First-principles data

## the first transition state in the aqueous cleavage of the Ge-Ge bond of Ge(GeH3)3-GeH3 (a cluster model of germanium) by water (helped by H3PO4), 3 further explicit waters, etchant at 1 mol/L, direct path with no adduct; at this point: Ge-O forms and Ge-Ge breaks
ωB97M-V/SMD//B3LYP-D4 results
Ge-Ge Wiberg bond order (bond to the leaving group): 0.07
intrinsic atomic orbital charge on the central Ge: 0.35 e
intrinsic atomic orbital charge on the leaving Ge: -0.38 e
Ge-O Wiberg bond order (forming bond): 0.52

## As on Ga's site in free-standing monolayer GaSe
r2SCAN+rVV10 results
remark: a lower bound, as the guest's own compounds aren't counted; not checked against measurements
formation energy when neutral (Ga-rich, with As from solid As): 2.46 eV
formation energy when neutral (Se-rich, with As from solid As): 1.20 eV

## hexagonal lanthanum oxide (P-3m1), complex of a Hf-on-La substitution and a N-on-O substitution, charge 0, on the O site with 4 La at 2.37 to 2.45 Å, atom: Hf with 1 N at 1.96 Å and 3 O at 2.02 Å, part of the defect
PBEsol ΔSCF on r2SCAN geometries results
remark: such values missed their lab check, which had only other elements; the frozen core may make Hf's shifts 10 to 20% too large
core-level Hf 4f binding-energy shift (relative to Hf on La's site at charge +1): -0.63 eV

## amorphous-phase SnO2, reaction Sn-O + NH3 → Sn-NH2 + H-O of one molecule with one Sn-O bond, single typical site: bond length 2.06 Å, Sn under attack with 5 O neighbors, departing O with 3 Sn neighbors and angles to the bond of 119° and 131°
rev-vdW-DF2 on r2SCAN+rVV10 geometries results
remark: not checked against measurements; a learned potential made the glass; other bonds change too; the search is unsure in glasses with a metal
energy of the molecule beside the bond before it reacts (relative to the free gas and the empty glass): 2.14 eV

## the reaction H2O2* → OOH* + H* on Ir(111) precovered with 1.9 (Cp) per nm², 1.61 nm² cell
harmonic transition-state theory on rev-vdW-DF2 results
remark: this method missed its lab check on clean surfaces' barriers; an adsorbed state may be short-lived; the layer has a lower arrangement that the search missed
log10 of the backward rate constant in s⁻¹ (300 °C, per site at unit coverages): 7.0

## reconstructed amorphous SiO2 with OH, plus 2.8 HF per nm², recoil ejection of SiF2 from the surface, surface-normal impulse toward the vacuum on all of SiF2, linked to the slab by 2 Si–O bonds, its Si located 3.09 Å below the uppermost atom, 1.45 nm² cell at 0 K
r²SCAN results
remark: not checked against measurements; a learned potential made the glass
frozen-atom removal energy (to take neutral SiF2 far away with every atom frozen): 10.39 eV

## amorphous indium gallium zinc oxide with an atomic ratio of In:Ga:Zn = 1:4:1, O atom (bonded to 1 In and 2 Ga; 3.03 Å from the defect) at interstitial H (charge +1; as a hydroxyl; nearest metals Ga at 2.4 Å, Ga at 2.4 Å, Ga at 2.8 Å, Zn at 3.0 Å and Ga at 3.1 Å)
r²SCAN results
remark: not checked against measurements; a learned potential made the glass; without the cell's charged background, about 0.2 eV higher per unit of positive charge; with the core hole its sign may differ
initial-state O 1s binding-energy shift (relative to its element's mean in the defect-free film): -0.11 eV
initial-state O 1s binding-energy shift (relative to the same atom without the defect): 0.06 eV

## the reaction TiI4* → TiI3* + I* on Al-terminated γ-TiAl(110) precovered with 17.5 Al per nm², 1.37 nm² cell
rev-vdW-DF2 results
remark: this method missed its lab check on clean surfaces' barriers; an adsorbed state may be short-lived; it may split as it lands; DFT didn't follow the whole path
activation barrier from the adsorbed reactant: 0.03 eV

## amorphous ternary oxide containing gallium and zinc in a mole ratio of 5 to 1, O atom (neighbours Ga at 1.87 Å (which has 4 O), Ga at 1.90 Å (5 O), Ga at 1.92 Å (4 O); 2.57 Å from the defect) at interstitial H (charge -1; as H on metal; nearest metals Ga at 1.7 Å, Zn at 1.7 Å, Ga at 3.0 Å, Ga at 3.1 Å and Ga at 3.2 Å)
r²SCAN results
remark: not checked against measurements; a learned potential made the glass; usually not the lowest form at this charge; includes a lasting rearrangement of the glass; without the cell's charged background, about 0.2 eV higher per unit of positive charge; with the core hole its sign may differ
initial-state O 1s binding-energy shift (relative to its element's mean in the defect-free film): -0.04 eV
initial-state O 1s binding-energy shift (relative to the same atom without the defect): -0.48 eV

## bilayer of H-MoSTe (Te-Mo-S from the bottom) on H-MoSTe (S-Mo-Te from the bottom) midway between AbA BcB and AbA CaC stacking, sites labeled bottom to top, uppercase for anions and lowercase for cations
DFT-LDA results
remark: not checked against measurements
energy relative to AbA BcB stacking: 16.34 meV per unit cell
interlayer spacing between the facing atomic planes: 3.669 Å

## (CH3)2NNH2* dissociation into N(CH3)2* and NH2* on Ru(0001) with 5.9 preadsorbed CH3 per nm², supercell area of 1.02 nm²
RPBE//rev-vdW-DF2 results
remark: any barrier to entering the layer is left out
energy of the transition state relative to the gas-phase reactant: 1.08 eV

## InP:Ca (F-43m, [Ca] = 1.2×10²¹ cm⁻³, 6.25% of the In sublattice), ordered doping with neutral centers, lattice parameters constrained to undoped r2SCAN+rVV10 values, excluding spin-orbit coupling
TASK on r2SCAN geometries results
remark: not checked against measurements
Fermi level below the valence band edge: 0.217 eV
Fermi level below the conduction band edge: 2.186 eV